r2SCAN+rVV10 predicts that pseudomorphic Ru on Mg(0001) (2 monolayers) has an electronic work function (EWF) of 4.38 eV, a minimum interatomic distance between the first monolayer and substrate Mg of 2.80 Å, a top-layer spin magnetic moment per atom (Hirshfeld, absolute value) of 1.71 μB and a d-band center of the topmost atomic layer (E_F = 0) of -1.43 eV.
G₀W₀@r2SCAN + r2SCAN relaxation energies predicts that As on the Hf site (As_Hf) in o-hafnium dioxide in Pca2₁ (remark: the host's gap may be too narrow; not converged with the cell's size; not checked against measurements) has a (1+/1−) defect level above the top of the valence band of 2.54 eV.